Rb2Hg(TeO3)2 (R-3m) by HSE06 → volume 19.6 Å³ per atom
vacancy-ordered double perovskite Cs2TiCl6 by BSE on r²SCAN → linear dichroism of the Cl K edge 0.00 Mb, depth of the Cl K edge's first peak under the conduction band by the Bethe-Salpeter equation 2.4 eV
ZnIn2SnP4 (I-42m) by r²SCAN → bulk modulus 71 GPa
MoSi2-type HfPd2 by r²SCAN → ratio of the second-greatest to the greatest of the three principal plasma energies 1, share of sunlight that a flat surface absorbs 51 %, transmittance of daylight through a film 10 nm thick 41 %, plasmonic quality −ε1/ε2 at 532 nm 0.00, reflectance at 532 nm 37 %, contrast of the reflectance between polarisations at 532 nm 4 points
AuGeAs (C2) by HSE06 → complexity factor of the electrons in HSE06 3.4, electron mass in HSE06, in the lightest direction 0.10 mₑ, electron mass in HSE06, in the heaviest direction 0.39 mₑ, least vertical distance from the electrons' band to the next, near its edge, in HSE06 0.46 eV, assured complexity factor of the electrons in HSE06 3.4, assured density-of-states mass of the electrons in HSE06 0.34 mₑ
perovskite CdSnO3 by Boltzmann equation in r²SCAN → share of the lattice thermal conductivity that is tunnelling between modes at 300 K by the Boltzmann equation in r2SCAN 12.00 %, ratio of the best direction's lattice thermal conductivity to the worst's at 300 K by the Boltzmann equation in r2SCAN 1.15, lattice thermal conductivity in its worst direction at 300 K by the Boltzmann equation in r2SCAN 3.83 W/(m K), mean width of the phonons, as a share of their frequency, at 300 K by the Boltzmann equation in r2SCAN 3.20 %, mean lattice thermal conductivity at 300 K by the Boltzmann equation in r2SCAN 4.06 W/(m K)
MgNb3N4 (Cmmm) by r²SCAN → calculated band gap 0.00 eV
ZnTi3N2 (P63/mmc) by r²SCAN+DMFT at 600 K with no U on the anions → weight of the conductivity under 0.5 eV by DMFT, as a share of the bands' 97 %, daylight transmittance of a metal's 10 nm film by DMFT 24 %, solar absorptance of a flat surface by DMFT 40.9 %, absorption coefficient at 5000 nm by DMFT 25.6 per μm, reflectance at 5000 nm by DMFT 83 %, paramagnet's gap in DMFT's optics 0.0 eV
Mg2GaCr3S8 (R-3m), temperature: 300 by Boltzmann equation in PET-OMat, on a structure that the potential relaxed and DFT didn't → mean width of the phonons, as a share of their frequency, at 300 K by the Boltzmann equation in a learned potential 1.09 %, share of the lattice thermal conductivity that is tunnelling between modes at 300 K by the Boltzmann equation in a learned potential 3.99 %, share of the heat-carrying phonons' scattering that is by four-phonon collisions at 300 K by the Boltzmann equation in a learned potential 5.5 %, free path beyond which half of the heat is carried at 300 K by the Boltzmann equation in a learned potential 84.2 nm
HfTaFe4 (P-3m1), (10-12) surface by r²SCAN+rVV10 → work function 3.89 eV
Ga3O3N (R-3m) by the Bethe-Salpeter equation for an X-ray absorption spectrum (on r²SCAN's bands) → cross-section at the first peak of the N K edge by the Bethe-Salpeter equation 2.64 Mb
Li5MgIn2 (I4/mmm) by r²SCAN → bulk modulus 28 GPa